DFT results

| Formula | Symmetry | Case | Theory | Remark | Result |
|---|---|---|---|---|---|
| Ni3IrSi4 | P21/m, no. 11 | - | r²SCAN | - | net magnetic moment 0.00 μB/atom |
| La3SiCl3 | I4132, no. 214 | - | r²SCAN | - | net magnetic moment 0.00 μB/atom |
| ZnTi3N2 | P63/mmc, no. 194 | neutral zinc vacancy (V_Zn), Zn-rich | r²SCAN | - | formation energy 2.43 eV |
| Y4TiN5 | I4/mmm | - | r²SCAN | - | net magnetic moment 0.00 μB/atom |
| Sc5SbTe5 (010) surface | C2/m, no. 12 | - | r²SCAN | - | surface energy 0.36 J/m2 |
| GdBiS3 | R3c, no. 161 | - | r²SCAN | - | bulk modulus 61 GPa |
| HgReO4 | P21/c, no. 14 | - | r²SCAN+rVV10 | - | depth of the self-trapped electron's level 1.04 eV; electron self-trapping energy 0.30 eV; depth of the level of an electron self-trapped on Re 1.04 eV |
| RbCu2I3 | Pnma | - | r²SCAN | - | shear modulus 7 GPa; Young's modulus 17 GPa |
| BaCaTi2O6 (010) surface | Amm2, no. 38 | - | r²SCAN+rVV10 | - | surface energy 1.40 J/m2 |
| ScSe2S | Cmcm | - | r²SCAN+rVV10 | - | shear modulus 32 GPa; Young's modulus 83 GPa |
| CuMnCl3 | Pnma | - | r²SCAN+U+rVV10 | - | bulk modulus 31 GPa |
| Sc3Zr2N5 | C2/m | - | r²SCAN | - | net magnetic moment 0.00 μB/atom |
| W11Al4 | P-1 | - | r²SCAN | - | density 15.15 g/cm³; energy above competing phases 76 meV/atom; cohesive energy 6.81 eV/atom; states at Fermi level 0.50 per eV per atom |
| P4S4 (001) surface | P21/c, no. 14 | - | r²SCAN+rVV10 | - | surface energy 0.19 J/m2 |
| Ca7Mg24NiO32 | Fmmm | - | r²SCAN0 | - | density 3.68 g/cm³; energy above competing phases 95 meV/atom |
| Cd3ZnTe4 | I-42m, no. 121 | neutral tellurium vacancy (V_Te) | r²SCAN+rVV10 | - | change of the net moment by a vacancy 0.00 μB |
| Sr8Pa3RuF44 | P1 | - | r²SCAN | - | formation energy -3.30 eV/atom |
| β-NaAlO2 | - | - | r²SCAN | - | volume 12.3 Å³/atom |
| CdZr(AsO4)2 | C2/m, no. 12 | - | r²SCAN | - | shear modulus 37 GPa; Young's modulus 93 GPa |
| Ti4Zn2N | Fd-3m | - | r²SCAN+rVV10 | - | volume 13.7 Å³/atom |
| η-Hf3N2 | R-3m | dilute W solute | r²SCAN | - | heat of solution of W 1.55 eV; heat of solution of W at saturation 1.61 eV; change of volume by one atom of W -5.9 Å³ |
| OsSbS | P21/c, no. 14 | - | a search for surface states (r²SCAN) | may differ on a face or cut of like energy | calculated reach of empty surface states into the gap 0.75 eV; calculated reach of filled surface states into the gap 0.29 eV; calculated part of the gap that surface states fill 1.04 eV |
| inverse spinel MgIn2O4 | P4122, no. 91 | - | r²SCAN | - | formation energy -2.15 eV/atom |
| NbCo5 (111) surface | F-43m, no. 216 | slab: large | r²SCAN | - | adsorption energy of C by r2SCAN 1.99 eV; adsorption energy of O by r2SCAN -1.51 eV; adsorption energy of C less that of O by r2SCAN 3.503 eV |